Simulation summary

formula & case & method & remark & decimal log of the ratio of uptake rates on TiSi$_2$(001) and on SiO$_2$ at 150 °C & decimal log of the ratio of uptake rates on TiSi$_2$(001) and on SiO$_2$ at 250 °C \\
\hline
bare (001)-oriented C54 TiSi$_2$ compared to amorphous SiO$_2$ having 4.1 OH sites per square nanometer & initial uptake of tricarbonyl(trimethylenemethane)ruthenium after the inhibitor butylphosphonic acid (100 Pa; a layer with a one-molecule gap in each cell wherever it stays), precursor partial pressure 10 Pa & transition-state theory on rev-vdW-DF2//r2SCAN+rVV10 (no better than guessing on published processes) & this method missed its lab check on sticking probabilities; first steps on ideal surfaces, not a film's selectivity; one patch of a glass that a learned potential made; the reference surface relaxed to a lower form; the slab has a lower form; this approach missed its lab check on selectivity; uptake on SiO2 may be too high; uptake on TiSi2(001) is rough & -2.7 & -2.3 \\